{"compound": "BH₃ on clean NiAl(110)", "system": "intact molecule, surface coverage 1.08 nm^-2", "method": "vdW-DF2", "remark": "the same calculation in r2SCAN+rVV10 missed its lab check; counts from the monomer, though the vapour can be largely dimers", "electronic adsorption energy ΔE_ads, exothermic negative [eV]": -0.75}
{"compound": "fcc Cu symmetric tilt Σ5 (310)/[001] GB with Ta solute", "system": "0.81 nm² per solute atom", "method": "GGA-PBEsol", "remark": "only its sign in r2SCAN was checked against measurements", "Rice-Wang change in work of separation per solute atom, solute at its most stable site on either fracture surface (negative if embrittling) [eV]": 0.77}
{"compound": "Mg₃TiNi₂", "space_group": "#227", "system": "at the r2SCAN equilibrium geometry", "method": "GGA-PBEsol", "average carrier speed at the Fermi level [×10⁵ m/s]": 2.99}
{"compound": "thermal ALD of NbSi2 on Si-terminated NbSi2(10-12) from NbBr5, then SiH4", "system": "doses: 10 Pa for 2 s then 100 Pa for 10 s, with 5 s purges", "method": "a mean-field microkinetic model on rev-vdW-DF2 (worse than guessing on published processes)", "remark": "this model missed its lab check; some by-products' volatility is assumed; whether it grows is reversed if a metal atom can join or leave the film with one halogen; saturation is unsure, as dense layers rebuild the surface; no growth of NbSi2; that may be false, as this functional puts deposition too far uphill; the outcome rests on a by-product's vapour pressure, which is very unsure", "net Nb loading per cycle at T = 100 °C [atoms/nm²]": 0.00, "net Si loading per cycle at T = 100 °C [atoms/nm²]": 0.00}
{"compound": "amorphous InGaZnO4 (cooled at 270 K/ps)", "system": "O atom (bonded to 2 In, 1 Ga and 1 Zn; 3.90 Å from the defect) at an O vacancy (charge +2; the missing O was bonded to 2 In and 1 Ga; nearest metals Ga at 2.1 Å, In at 2.4 Å, In at 2.8 Å, Ga at 3.5 Å and In at 3.8 Å)", "method": "r²SCAN", "remark": "such values missed their lab check; a learned potential made the glass; includes a lasting rearrangement of the glass", "¹⁷O quadrupole coupling C_Q (eQV_zz/h) [MHz]": -3.82, "electric field gradient asymmetry parameter": 0.17}
{"compound": "gaseous AlH3(SMe2)", "method": "PBE0-D3(BJ)", "μ [D]": 4.70, "E(HOMO) [eV]": -7.59, "calculated HOMO-LUMO separation [eV]": 7.17, "vibrational zero-point energy [kJ mol⁻¹]": 255.9, "entropy at 298 K and standard pressure [J/(mol K)]": 358, "strongest infrared absorption peak, harmonic wavenumber [cm^-1]": 729}
{"compound": "ordered Ga₀.₁₂₅Al₀.₈₇₅N", "space_group": "#8", "system": "Coᵢ defect, ordered alloy", "method": "DD-RSH-CAM", "remark": "a lower state may be missing; less sure for a partly filled d or f shell; a charge may not be stable; this method missed its lab check", "(1+/2-) level relative to the valence band maximum [eV]": 5.81, "(1+/2-) level's depth below the conduction band minimum [eV]": 0.18}
{"compound": "diamond cubic Si", "space_group": "Fd-3m", "system": "C on Si's site next to interstitial N, charge 0, C1 symmetry, local vibrational mode: the 4th highest of 5", "method": "r²SCAN", "harmonic frequency ω [cm^-1]": 613, "harmonic wavenumber ν̃ with the defect's carbon-12 atom replaced by carbon-13 [cm^-1]": 594, "harmonic vibrational frequency with silicon-30 substituted for silicon-28 at a site 1.98 Å from the defect's carbon atom [cm^-1]": 610}
{"compound": "dissociation of adsorbed SiHN(CH₃)₂ into adsorbed SiN(CH₃)₂ and H on the Ni/Si-terminated NiSi(111) surface", "method": "RPBE//rev-vdW-DF2", "remark": "not checked against measurements", "energy of reaction with all species adsorbed separately [eV]": -0.44}
{"compound": "Si-for-C substitution in the near-interface region of SiO₂ on polar-oriented 4H-SiC", "system": "3.0 Å inside 4H-SiC from interface 2, where its C face (0001̄) meets SiO₂, site bonded to 4 Si", "method": "HSE06", "remark": "one site in one model; shallow levels aren't counted", "stable charge state at the VBM of 4H-SiC [e]": 1, "q at EF = E_CBM (4H-SiC) [e]": 0.00}
{"compound": "wurtzite aluminium nitride", "space_group": "#186", "system": "Liᵢ defect", "method": "r²SCAN", "remark": "a lower state may be missing", "unpaired-spin count for q = +1": 0.0, "unpaired-spin count for q = 0": 1}
{"compound": "the reaction 2 Al(CH3)3(g) + MoO2F2(g) → Mo(s) + 2 AlF(g) + 2 CO(g) + 3 H2(g) + 4 CH3(g)", "method": "optB88-vdW//rev-vdW-DF2", "remark": "this method missed its lab check, putting depositions too far uphill", "ZPE-uncorrected reaction energy (electronic energies only) [eV]": 11.74, "Gibbs reaction energy at 200 °C, all gases at 1 bar each [eV]": 5.82, "Gibbs reaction energy at 300 °C, all gases at 1 bar each [eV]": 4.79, "Gibbs reaction energy at 400 °C, all gases at 1 bar each [eV]": 3.77}